Simulation summary

r²SCAN run on ZnSr2N2 [I4/mmm, tetragonal] finished: formation energy = -0.72 eV per atom
r²SCAN run on SrCu2CdSn [Cm], no spin finished: formation energy = -0.25 eV per atom
r²SCAN run on ZrZnN2 [R-3m, rhombohedral] finished: formation energy = -1.02 eV per atom
r²SCAN run on Fe11MoSm [Imm2, orthorhombic] finished: formation energy = 0.07 eV per atom
r²SCAN run on B2 TlY, without spin polarization finished: formation energy = -0.45 eV per atom
r²SCAN run on CoMn3P4 [Pm, monoclinic] finished: formation energy = -0.55 eV per atom
r²SCAN run on Ni4CaO8 [R-3m, rhombohedral] finished: formation energy = -1.39 eV per atom
r²SCAN run on Pd3Nb2 [I4/mmm, tetragonal] finished: formation energy = -0.32 eV per atom
r²SCAN run on Al3Cu7Ca2 [P2/m, monoclinic] finished: formation energy = -0.26 eV per atom
r²SCAN run on Zn2Ge2As3P [C2] finished: formation energy = -0.24 eV per atom
r²SCAN run on Mg2Al2Se3S2 [P-3m1] finished: formation energy = -1.32 eV per atom
r2SCAN+U run on BiNiO5As [P-1, triclinic] finished: formation energy = -1.47 eV per atom
r2SCAN+rVV10 run on MnMg4Te5 [I-4, tetragonal] finished: formation energy = -0.93 eV per atom
r²SCAN run on RuV2B2 [P4/mbm, tetragonal] finished: formation energy = -0.67 eV per atom
r²SCAN run on Be2PN3 [Cmc2_1, orthorhombic] finished: formation energy = -1.17 eV per atom
r2SCAN+U+rVV10 run on MgCo4Te4O12Br2 [C2/c, monoclinic] finished: formation energy = -1.34 eV per atom
r²SCAN run on ZnTe [F-43m] finished: formation energy = -0.57 eV per atom; vs observed: formation enthalpy -28.5 kcal/mol, or -0.618 eV/atom (298 K)
r²SCAN run on YRh5 [P6/mmm] finished: formation energy = -0.32 eV per atom
r²SCAN run on α-tungstic oxide [P4/nmm, tetragonal] finished: formation energy = -2.31 eV per atom; vs observed: WO3 (P21/c): formation enthalpy -201.45 kcal/mol (298 K, yellow form)
r²SCAN run on AgTiF6 [P-1] finished: formation energy = -2.77 eV per atom
rev-vdW-DF2 run on Cu2Te3 [C2/m] finished: formation energy = 0.00 eV per atom
r²SCAN run on Ni4LuAs2 [P4_2/mnm, tetragonal] finished: formation energy = -0.62 eV per atom
r²SCAN run on InTi2 [P6_3/mmc, hexagonal], without spin polarization finished: formation energy = -0.18 eV per atom
HSE06 run on Sc4SiN3 [P21/m], no spin finished: formation energy = -1.69 eV per atom
r²SCAN run on Ti2ZnN [Cmcm] finished: formation energy = -1.18 eV per atom
r2SCAN+rVV10 run on GaLaTe2 [R-3m, rhombohedral] finished: formation energy = -1.13 eV per atom
r²SCAN run on CeAl2Si2 [P-3m1] finished: formation energy = -0.42 eV per atom
r²SCAN run on MoCaBa2O6 [Fm-3m, cubic] finished: formation energy = -2.96 eV per atom
r²SCAN run on Cs3Te22 [I4/m, tetragonal] finished: formation energy = -0.28 eV per atom
MS2 run on Cu4MgY [F-43m, cubic] finished: formation energy = -0.22 eV per atom
r²SCAN run on GaPtNi2 [P4/mmm, tetragonal] finished: formation energy = -0.39 eV per atom
r2SCAN+U+rVV10 run on BaCoSiO4 [P63] finished: formation energy = -2.71 eV per atom